Computed values

## Si dangling bond (backed by three Si) near the interface of HfO2/nitrided SiO2 on Si(001), 1.1 Å deep in Si, interface 1, top SiO2/Si(001) interface
HSE06 hybrid DFT results
remark: one site in one model
net spin polarization N↑ − N↓ in charge state 0: 1 μB
shortest bond length of the Si atom, to Si, charge state 0: 2.256 Å
IAO charge of the Si atom, charge state 0: -0.07 e
largest Hirshfeld atomic magnetic moment, on Si, in charge state 0: 0.46 μB

## Cu(111) (clean surface), inhibitor layer of 1-hexene (bound by BuCHCH2 → C6H11* + ½ H2), lateral cell area: 1.48 nm²
r²SCAN+rVV10 results
remark: this method missed its lab check on layers' densities and losses
reaction energy per added molecule from 0 to 0.7 per nm²: -0.36 eV
reaction energy per added molecule from 0.7 to 1.3 per nm²: -0.36 eV
reaction energy per added molecule from 1.3 to 2 per nm²: -0.31 eV

## Zr5ZnSb3 [P6_3/mcm], relaxed using the r2SCAN functional
HSE06 hybrid DFT results
ballistic conductance per unit area across the (0001) plane: 0.254 ×10¹⁵ S/m²
ballistic conductance per unit area across the (10-10) plane: 0.235 ×10¹⁵ S/m²
ballistic conductance per unit area across the (11-20) plane: 0.239 ×10¹⁵ S/m²
ballistic conductance per unit area across the (10-11) plane: 0.265 ×10¹⁵ S/m²

## titanium aluminide (TiAl) [P4/mmm], freestanding (111) thin film (t = 0.92 nm), hkl in the 4-atom cell basis, number of atomic layers = 4
r2SCAN meta-GGA results
remark: magnetic here, unlike the bulk, perhaps spuriously; functionals differ widely on its moments
maximum atomic magnetic moment: 1.15 μB
min. on-site moment μ_min (negative if antiparallel to μ_max): -0.02 μB
net magnetic moment per 8-atom cell (sum of atomic moments): 2.96 μB